Computed values

crystal	space group	case	method	result
MnNi3Ga2	P-3m1	+1.5% biaxial strain in the (0001) plane, other dimensions held	r²SCAN	average nearest-neighbor distance 2.473 Å; minimum first-shell distance around Ni 2.452 Å; largest Ni–ligand distance in the first coordination shell 3.088 Å
MgCd3S2Se2	R3m	+2% biaxial strain in the (0001) plane, other dimensions held	HSE	average nearest-neighbor distance 2.771 Å; minimum first-shell distance around S 2.696 Å; largest S–ligand distance in the first coordination shell 2.798 Å
β-Ga2Se3	Cc, No. 9	+4.5% (010) biaxial strain, out-of-plane dimension fixed	r²SCAN	average nearest-neighbor distance 2.405 Å; minimum first-shell distance around Se 2.354 Å; largest Se–ligand distance in the first coordination shell 2.532 Å
D022 VPd3	I4/mmm, No. 139	+2% (001) biaxial strain, out-of-plane dimension fixed	r²SCAN	average nearest-neighbor distance 2.767 Å; minimum first-shell distance around V 2.767 Å; largest V–ligand distance in the first coordination shell 2.781 Å
ordered Ti0.5Hf0.5Si	Pmc21, No. 26	using the TiNbSi2 cell parameters	r²SCAN	average nearest-neighbor distance 2.484 Å; mean distance between the hafnium site and the 7 closest atoms 2.642 Å
ZnV2O6	C2	+1.5% biaxial strain in the (100) plane, other dimensions held	GGA-PBEsol	average nearest-neighbor distance 1.739 Å; minimum first-shell distance around O 1.651 Å; largest O–ligand distance in the first coordination shell 1.976 Å
La2Ni2Ga	Immm, No. 71	using the Y2Ni2Ga cell parameters	GGA-PBEsol	average nearest-neighbor distance 2.610 Å; mean distance between the lanthanum site and the 15 closest atoms 3.135 Å
Li2CdZnAs2	R3m, No. 160	using the Li2CdZnP2 cell parameters	r²SCAN	average nearest-neighbor distance 2.517 Å; mean distance between the arsenic site and the 8 closest atoms 2.560 Å
RuIr2	I4/mmm, No. 139	using the RuPt2 cell parameters	r²SCAN	average nearest-neighbor distance 2.730 Å; mean distance between the iridium site and the 12 closest atoms 2.756 Å
SrGa2O4	P21	on the lattice of SrAl2O4	r²SCAN	average nearest-neighbor distance 1.913 Å; mean distance between the gallium site and the 4 closest atoms 1.831 Å
InAlPAs	Pmm2, No. 25	+3% (001) biaxial strain, out-of-plane dimension fixed	r²SCAN	average nearest-neighbor distance 2.506 Å; minimum first-shell distance around P 2.455 Å; largest P–ligand distance in the first coordination shell 2.603 Å
Si2GeSn	Cm	-1.5% uniaxial strain along [010], other dimensions held	r²SCAN	average nearest-neighbor distance 2.433 Å; minimum first-shell distance around Si 2.359 Å; largest Si–ligand distance in the first coordination shell 2.569 Å
MgCu4In	F-43m, No. 216	using the YCu4In cell parameters	r²SCAN	average nearest-neighbor distance 2.682 Å; mean distance between the magnesium site and the 16 closest atoms 3.012 Å
HfSeH2	R3m	on the lattice of HfSH2	GGA-PBEsol	average nearest-neighbor distance 2.122 Å; mean distance between the selenium site and the 14 closest atoms 2.737 Å
Ta2CrCo	Fm-3m, No. 225	using the Ta2CrRu cell parameters	r²SCAN	average nearest-neighbor distance 2.701 Å; mean distance between the cobalt site and the 8 closest atoms 2.701 Å
AlZr4InC2	P-6m2	on the lattice of MgZr4InC2	r²SCAN	average nearest-neighbor distance 2.542 Å; mean distance between the aluminum site and the 12 closest atoms 3.260 Å
TiGeSi	C2/m, No. 12	using the MoGeSi cell parameters	r²SCAN	average nearest-neighbor distance 2.622 Å; mean distance between the titanium site and the 10 closest atoms 2.665 Å
VPt5	Cmmm	on the lattice of TiPt5	r²SCAN	average nearest-neighbor distance 2.718 Å; mean distance between the vanadium site and the 12 closest atoms 2.749 Å
RbBaHgBi	F-43m, No. 216	using the KBaHgBi cell parameters	r²SCAN	average nearest-neighbor distance 3.641 Å; mean distance between the rubidium site and the 8 closest atoms 3.641 Å
CaYCuAl	F-43m, No. 216	using the CaYCuGa cell parameters	r²SCAN	average nearest-neighbor distance 3.071 Å; mean distance between the aluminum site and the 8 closest atoms 3.071 Å
BaCu4As2	Cmmm, No. 65	using the BaCu4P2 cell parameters	r²SCAN	average nearest-neighbor distance 2.502 Å; mean distance between the arsenic site and the 4 closest atoms 2.366 Å
ScPt2Pb	Fm-3m, No. 225	using the ScCo2Pb cell parameters	r²SCAN	average nearest-neighbor distance 2.727 Å; mean distance between the platinum site and the 8 closest atoms 2.727 Å
CsNiH	Cmcm	on the lattice of FrNiH	r²SCAN	average nearest-neighbor distance 2.128 Å; mean distance between the cesium site and the 6 closest atoms 3.277 Å
In4GaAs4Sb	R3m, No. 160	using the In4GaP4Sb cell parameters	r²SCAN	average nearest-neighbor distance 2.542 Å; mean distance between the arsenic site and the 4 closest atoms 2.551 Å
TiRhSn	P63/mmc, No. 194	using the TiRhGe cell parameters	r²SCAN	average nearest-neighbor distance 2.567 Å; mean distance between the tin site and the 11 closest atoms 2.723 Å
Ga3Al5As8	R3m	on the lattice of Ga3Al5P8	r²SCAN	average nearest-neighbor distance 2.368 Å; mean distance between the arsenic site and the 4 closest atoms 2.368 Å
ordered Mg0.75Cd0.25	Fm-3m, No. 225	using the Mg3Nd cell parameters	GGA-PBEsol	average nearest-neighbor distance 3.193 Å; mean distance between the cadmium site and the 8 closest atoms 3.193 Å
Li2YAlO4	I-42m, No. 121	using the Li2LaAlO4 cell parameters	r²SCAN	average nearest-neighbor distance 1.914 Å; mean distance between the yttrium site and the 8 closest atoms 2.587 Å
HfTa2WO10	P4	on the lattice of HfV2WO10	HSE	average nearest-neighbor distance 1.835 Å; mean distance between the tantalum site and the 4 closest atoms 1.844 Å
RaInO6I	P312, No. 149	using the RaAlO6I cell parameters	r²SCAN	average nearest-neighbor distance 1.972 Å; mean distance between the indium site and the 6 closest atoms 2.085 Å
FrFeF6	R-3, No. 148	using the FrOsF6 cell parameters	HSE	average nearest-neighbor distance 1.946 Å; mean distance between the iron site and the 6 closest atoms 1.745 Å
NaLi2As	Fm-3m, No. 225	using the NaLi2Sb cell parameters	r²SCAN	average nearest-neighbor distance 2.945 Å; mean distance between the arsenic site and the 8 closest atoms 2.945 Å